Q: What does PET-MAD-S 1.6 (machine-learned potential) give for YSc (P6̄m2, #187) ((0001) biaxial strain, ε = -2.4%)?
A: The average volume per atom is 28 Å³ per atom.

Q: What does LDA (VWN) give for fcc Ni (remark: doubtful)?
A: The net magnetization is 0.0 μ_B/atom.
When Ni (Fm-3m) is measured, the saturation moment per atom is 0.6 μB (bulk).